Simulation summary

At the HSE06 hybrid DFT level, a Na_{Zr} center in ordered Hf0.5Zr0.5O2 (P-1, #2) (chemically ordered alloy) shows a minimum Na–O interatomic distance in charge state +1 of 2.05 Å, an off-center displacement of Na (charge state +1) of 0.68 Å, a minimum Na–O interatomic distance in charge state 0 of 2.15 Å, an off-center displacement of Na (charge state 0) of 0.28 Å, a minimum Na–O interatomic distance in charge state -1 of 2.19 Å and an off-center displacement of Na (charge state -1) of 0.21 Å. According to HSE06 hybrid DFT, a Na_{Hf} center in monoclinic HfO2 (P21/c, #14) has a minimum Na–O interatomic distance in charge state -3 of 2.18 Å and an off-center displacement of Na (charge state -3) of 0.06 Å. At the DD-RSH-CAM level, a Na_{i} center in bixbyite In2O3 shows a minimum Na–O interatomic distance in charge state +1 of 2.27 Å.